Simulation summary

## rearranged amorphous Al$_2$O$_3$ with OH, then modified by replacing OH with Cl (5.4 per nm²), recoil ejection of AlCl from the surface, kick along the outward normal to the group fragment of 1 Al and 1 Cl as a whole with ligands that it shared with its neighbours, which has 3 Al-O and 1 Cl-Al bonds to the surface and whose Al lies 3.80 Å below the highest atom, 1.11 nm² cell at 0 K, one trajectory after a recoil of 28.84 eV
r2SCAN molecular dynamics results
remark: a learned potential made the glass
magnetic moment within the fragment of 1 Al and 1 Cl's atomic spheres (at 47.98 fs): 0.52 μB
magnetic moment within the fragment of 1 Al and 1 Cl's atomic spheres (at 56.17 fs): 0.52 μB
magnetic moment within the fragment of 1 Al and 1 Cl's atomic spheres (at 64.92 fs): 0.47 μB
magnetic moment within the fragment of 1 Al and 1 Cl's atomic spheres (at 73.92 fs): 0.40 μB
magnetic moment within the fragment of 1 Al and 1 Cl's atomic spheres (at 84.36 fs): 0.31 μB
magnetic moment within the fragment of 1 Al and 1 Cl's atomic spheres (at 94.08 fs): 0.23 μB

## Cl/Al(100) at a coverage of 12.6 atoms/nm², recoil ejection of AlCl from the surface, kick along the outward normal to the group fragment of 1 Al and 1 Cl as a whole with ligands that it shared with its neighbours, which has 4 Al-Al and 1 Cl-Al bonds to the surface and whose Al lies 3.74 Å below the highest atom, 1.27 nm² cell at 0 K, one trajectory after a recoil of 5.922 eV
r2SCAN molecular dynamics results
magnetic moment within the fragment of 1 Al and 1 Cl's atomic spheres (at 113.7 fs): 0.00 μB
magnetic moment within the fragment of 1 Al and 1 Cl's atomic spheres (at 135.8 fs): 0.00 μB
magnetic moment within the fragment of 1 Al and 1 Cl's atomic spheres (at 161.96 fs): 0.00 μB
magnetic moment within the fragment of 1 Al and 1 Cl's atomic spheres (at 200.39 fs): 0.00 μB
magnetic moment within the fragment of 1 Al and 1 Cl's atomic spheres (at 247.09 fs): 0.00 μB